DFT results

gas-phase reaction Al(CH3)Br2 → AlBr + CH3Br | r2SCAN+rVV10//PBE0-D3(BJ) (remark: the same calculation in ωB97M-V missed its lab check on main-group barriers) | activation enthalpy ΔH‡ at 298 K, one step: 395.2 kJ mol⁻¹
reaction Al(C2H5)3(g) + 1/3 [CuI]3(g) → Cu(s) + Al(C2H5)2I(g) + 1/2 C2H4(g) + 1/2 C2H6(g) | ωB97M-V with measured sublimation enthalpies (remark: this method missed its lab check) | 298 K reaction enthalpy: -0.74 eV